DFT results

| Formula | Symmetry | System | Functional | Remark | Result | measured |
|---|---|---|---|---|---|---|
| monoclinic FeSi2O6 | C2/c, monoclinic | carriers: electrons | HSE06 hybrid DFT | or more, without spin-orbit coupling | largest principal electron effective mass (HSE06) 50 m0 | - |
| monoclinic Zn2ZrTiTe6 | Pm, monoclinic | no spin | r2SCAN+rVV10 | - | ρ 5.79 g cm⁻³; cohesive energy 3.65 eV per atom; density of states at the Fermi level 0.196 per eV per atom | - |
| LaCo2As3 | P21 | - | r2SCAN+rVV10 | the magnetic order is undecided | maximum magnetic moment on an individual atom 0.97 μB; Js 0.07 T; unsigned degree of spin polarisation at EF 14 %; ferromagnetic stabilization energy relative to the lowest competing magnetic order 0.0 meV per magnetic atom | - |
| triclinic Bi2Sb2TeSe5 | P-1, triclinic | - | HSE06 hybrid DFT | - | calculated minimum direct energy gap 0.69 eV | - |
| TiTaMn6 | P4/mmm | no spin | r2SCAN meta-GGA | - | formation energy per atom 0.3 eV per atom | - |
| Ba4Mo2ReO12 | R-3m | - | r2SCAN+U | - | incompressibility 121 GPa | - |
| In7Pa3O18 | P-1 | - | HSE06 hybrid DFT | - | calculated minimum direct energy gap 3.82 eV | - |
| triclinic BaLa2Ga2As4 | P-1, triclinic | - | r2SCAN meta-GGA | - | calculated electronic band gap 0.3 eV | - |
| tetragonal Fe3Co2Ni | P4/mmm, tetragonal | double counting: fixed, bands: pbesol, kelvin: 600 | PBEsol+DMFT at 600 K with a fixed double counting, paramagnetic | - | energy gap from paramagnetic DMFT 0.0 eV; largest PM-state long-lived site magnetic moment along one axis calculated with DMFT 2.42 μB; maximum DMFT instantaneous local moment √⟨m_z²⟩ 2.68 μB | - |
| Mn4GaAlC2 | P-6m2 | - | r2SCAN meta-GGA | - | formation energy per atom -0.2 eV per atom | - |
| monoclinic CuHg3AlO5 | P2_1, monoclinic | - | r2SCAN+rVV10 | - | formation energy per atom -1.2 eV per atom | - |
| YThMn4Ge4 | P4/mmm | - | r2SCAN meta-GGA | - | net magnetic moment μ 0.0 μB/atom | - |
| La2ZnRhSe6 | P-1 | no spin | r2SCAN+rVV10 | - | volume 23 Å³/atom | - |
| hexagonal NaMnCrTe3 | P-6c2, hexagonal | - | r2SCAN meta-GGA | - | volume 26 Å³/atom | - |
| TaV2C2 | C2/m | - | r2SCAN meta-GGA | - | ρ 9.09 g cm⁻³; decomposition energy (negative if stable) 29 meV/atom; cohesive energy 7.14 eV per atom; density of states at the Fermi level 0.38 per eV per atom | - |
| trigonal CsMnIrH6 | P312, trigonal | - | r2SCAN meta-GGA | - | net magnetic moment μ 0.0 μB/atom | - |
| monoclinic Li3YMn2Zr2N6 | Cm, monoclinic | - | r2SCAN meta-GGA | - | calculated electronic band gap 1.4 eV | - |
| tetragonal Cr2Mn3H5 | I4/mmm, tetragonal | - | r2SCAN meta-GGA | - | ρ 6.42 g cm⁻³; cohesive energy 2.84 eV per atom; density of states at the Fermi level 0.332 per eV per atom | - |
| trigonal Sr4FeCu2ZnGe4 | P3m1, trigonal | - | r2SCAN meta-GGA | - | shear modulus 33 GPa; modulus of elasticity 82 GPa | - |
| triclinic TlYNbO2 | P-1, triclinic | - | r2SCAN meta-GGA | - | formation energy per atom -2.3 eV per atom | - |
| monoclinic Sb2O3F4 | C2/c, monoclinic | - | r2SCAN meta-GGA | - | ρ 5.13 g cm⁻³; decomposition energy (negative if stable) 6 meV/atom; cohesive energy 3.85 eV per atom | - |
| trigonal RhO2 | P-3m1, trigonal | - | r2SCAN+rVV10 | - | calculated electronic band gap 0.0 eV | - |
| cubic HgIn2S4 | Fd-3m, cubic | - | G0W0 with spin-orbit coupling | - | calculated electronic band gap 1.6 eV | band gap = 2.0 eV (spinel) |
| orthorhombic ScNiAl2 | Cmcm, orthorhombic | - | r2SCAN meta-GGA | - | volume 16 Å³/atom | - |